Relaxed structures from a DFT study of Bi on Ge's site next to N on Ge's site in Ge (Fd-3m); at the measured lattice

They can include metastable forms, forms that only their symmetry keeps from distorting, and reference structures, such as a clean host or a free molecule. Many lattices were held, and may come from another functional. Learned potentials proposed many of the starting structures, and made any amorphous part.

A supercell with the defect (1 Bi, 214 Ge and 1 N atoms), relaxed in r2SCAN:
216
Lattice="-16.9712 0.0001 0 -0.0001 16.9732 0 0 0 -16.9735" pbc="T T T"
Ge -4.84 12.007 -16.396
Ge -2.102 14.736 -16.399
Ge -16.265 0.706 -16.265
Ge -10.598 0.696 -16.272
Ge -4.94 0.691 -16.278
Ge -13.425 3.517 -16.265
Ge -7.766 3.526 -16.271
Ge -2.121 3.533 -16.269
Ge -10.587 6.353 -16.264
Ge -4.954 6.37 -16.276
Ge -7.778 9.194 -16.266
Ge -10.605 12.022 -16.268
Ge -7.764 14.842 -16.279
Ge -13.44 14.855 -16.275
Ge -16.246 6.33 -16.248
Ge -2.11 9.092 -16.165
Ge -13.395 9.173 -16.245
Ge -16.16 12.009 -16.158
Ge -6.348 2.112 -14.859
Ge -0.708 2.116 -14.855
Ge -3.529 4.959 -14.86
Ge -6.36 7.783 -14.855
Ge -9.184 10.611 -14.856
Ge -3.524 10.592 -14.865
Ge -12.028 13.432 -14.859
Ge -6.284 13.425 -14.932
Ge -0.688 13.426 -14.862
Ge -3.519 16.184 -14.934
Ge -14.85 16.263 -14.854
Ge -9.181 16.252 -14.859
Ge -12.01 2.107 -14.85
Ge -14.834 4.924 -14.838
Ge -9.175 4.941 -14.849
Ge -0.664 7.723 -14.795
Ge -11.988 7.762 -14.835
Ge -14.787 10.563 -14.794
Ge -2.126 0.663 -13.483
Ge -7.738 12.027 -13.48
Ge -2.115 12.014 -13.451
Ge -4.94 14.841 -13.46
Ge -13.434 0.695 -13.434
Ge -7.776 0.703 -13.449
Ge -16.263 3.517 -13.426
Ge -10.6 3.529 -13.437
Ge -4.941 3.536 -13.447
Ge -2.115 6.336 -13.408
Ge -13.425 6.353 -13.426
Ge -7.766 6.362 -13.434
Ge -16.246 9.175 -13.402
Ge -10.587 9.191 -13.425
Ge -4.954 9.203 -13.442
Ge -13.407 12.014 -13.406
Ge -10.609 14.843 -13.448
Ge -16.273 14.855 -13.44
Ge -14.846 2.107 -12.013
Ge -9.186 2.117 -12.026
Ge -3.527 2.108 -12.049
Ge -12.011 4.942 -12.014
Ge -0.702 4.929 -12.001
Ge -6.348 4.95 -12.023
Ge -14.834 7.765 -11.996
Ge -9.175 7.777 -12.013
Ge -3.529 7.788 -12.031
Ge -11.996 10.603 -12.001
Ge -6.362 10.612 -12.029
Ge -0.704 10.608 -12.021
Ge -14.856 13.432 -12.03
Ge -9.179 13.432 -12.048
Ge -3.528 13.431 -12.038
Ge -12.02 16.254 -12.023
Ge -6.359 16.262 -12.043
Ge -0.709 16.267 -12.029
Ge -16.271 0.696 -10.599
Ge -10.612 0.706 -10.613
Ge -4.953 0.712 -10.628
Ge -13.436 3.528 -10.601
Ge -7.778 3.541 -10.613
Ge -2.124 3.523 -10.596
Ge -16.263 6.353 -10.59
Ge -10.601 6.365 -10.601
Ge -4.942 6.375 -10.608
Ge -13.425 9.192 -10.589
Ge -7.767 9.199 -10.598
Ge -2.122 9.196 -10.605
Ge -16.268 12.022 -10.604
Ge -10.597 12.024 -10.593
Ge -4.95 12.026 -10.617
Ge -13.447 14.843 -10.608
Ge -2.125 14.849 -10.618
Ge -7.785 14.853 -10.627
Ge -12.023 2.116 -9.188
Ge -6.362 2.131 -9.204
Ge -0.711 2.113 -9.185
Ge -14.846 4.941 -9.179
Ge -9.186 4.954 -9.189
Ge -3.527 4.977 -9.18
Ge -12.01 7.777 -9.179
Ge -6.348 7.786 -9.184
Ge -0.708 7.783 -9.189
Ge -14.852 10.611 -9.187
Ge -9.181 10.611 -9.185
Ge -3.537 10.617 -9.197
Ge -12.047 13.431 -9.18
Ge -6.374 13.443 -9.214
Ge -0.714 13.44 -9.196
Ge -14.856 16.253 -9.185
Ge -9.201 16.265 -9.203
Ge -3.54 16.277 -9.215
Ge -13.449 0.703 -7.775
Ge -7.79 0.717 -7.79
Ge -2.139 0.708 -7.78
Ge -16.271 3.527 -7.769
Ge -10.612 3.54 -7.778
Ge -4.953 3.555 -7.785
Ge -13.434 6.361 -7.767
Ge -7.776 6.376 -7.776
Ge -16.265 9.192 -7.778
Ge -10.598 9.2 -7.768
Ge -4.94 9.205 -7.764
Ge -7.782 12.039 -7.78
Ge -2.135 12.034 -7.779
Ge -16.277 14.842 -7.764
Ge -10.628 14.853 -7.784
Ge -4.975 14.876 -7.817
Ge -2.126 6.41 -7.736
Ge -13.482 12.026 -7.734
Ge -14.856 2.113 -6.351
Ge -9.201 2.131 -6.364
Ge -3.54 2.143 -6.376
Ge -12.02 4.95 -6.353
Ge -6.359 4.971 -6.361
Ge -0.709 4.956 -6.366
Ge -14.85 7.782 -6.362
Ge -9.181 7.787 -6.351
Ge -12.024 10.612 -6.364
Ge -6.368 10.622 -6.372
Ge -0.712 10.611 -6.378
Ge -9.213 13.443 -6.376
Ge -3.568 13.473 -6.407
Ge -12.042 16.261 -6.36
Ge -6.378 16.281 -6.38
Ge -0.719 16.272 -6.371
Ge -3.519 7.862 -6.283
Ge -14.931 13.421 -6.284
Ge -10.628 0.712 -4.952
Ge -4.975 0.745 -4.976
Ge -7.785 3.555 -4.952
Ge -16.273 6.368 -4.954
Ge -13.44 9.203 -4.954
Ge -4.984 12.084 -4.984
Ge -7.818 14.877 -4.976
Ge -2.178 14.885 -4.984
Ge -16.277 0.692 -4.941
Ge -13.447 3.536 -4.942
Ge -2.125 3.545 -4.949
Ge -10.609 6.375 -4.942
Ge -4.939 6.387 -4.94
Ge -7.764 9.207 -4.941
Ge -10.617 12.026 -4.947
Ge -13.461 14.839 -4.938
Ge -2.102 9.327 -4.835
Ge -16.399 12 -4.838
Ge -6.406 13.474 -3.573
Ge -3.568 16.308 -3.572
Ge -12.047 2.108 -3.53
Ge -6.374 2.142 -3.542
Ge -0.714 2.124 -3.539
Ge -14.856 4.958 -3.53
Ge -9.179 4.976 -3.531
Ge -3.528 4.966 -3.53
Ge -12.028 7.787 -3.531
Ge -0.688 7.79 -3.525
Ge -6.283 7.86 -3.524
Ge -14.861 10.59 -3.525
Ge -9.192 10.617 -3.538
Ge -3.453 10.964 -3.455
Ge -12.036 13.431 -3.53
Ge -1.056 13.352 -3.451
Ge -14.931 16.185 -3.52
Ge -9.213 16.277 -3.542
N -2.618 12.515 -2.613
Ge -4.984 14.886 -2.183
Ge -13.482 0.662 -2.124
Ge -7.782 0.708 -2.138
Ge -2.134 0.707 -2.133
Ge -16.268 3.532 -2.121
Ge -10.597 3.521 -2.123
Ge -4.95 3.545 -2.125
Ge -13.407 6.334 -2.113
Ge -7.738 6.408 -2.126
Ge -2.115 6.379 -2.113
Ge -16.16 9.085 -2.109
Ge -10.605 9.196 -2.121
Ge -4.84 9.324 -2.107
Ge -13.451 12.015 -2.114
Ge -7.777 12.035 -2.134
Ge -16.399 14.739 -2.099
Ge -10.617 14.848 -2.125
Ge -3.454 13.356 -1.062
Bi -0.877 10.789 -0.889
Ge -14.852 2.115 -0.71
Ge -9.181 2.113 -0.709
Ge -3.537 2.125 -0.716
Ge -11.996 4.929 -0.702
Ge -0.704 4.949 -0.707
Ge -6.362 4.957 -0.711
Ge -14.787 7.722 -0.662
Ge -9.184 7.784 -0.71
Ge -3.524 7.792 -0.691
Ge -12.018 10.608 -0.707
Ge -6.371 10.613 -0.712
Ge -14.861 13.426 -0.689
Ge -9.193 13.439 -0.716
Ge -12.024 16.265 -0.711
Ge -6.368 16.274 -0.721
Ge -0.712 16.278 -0.71
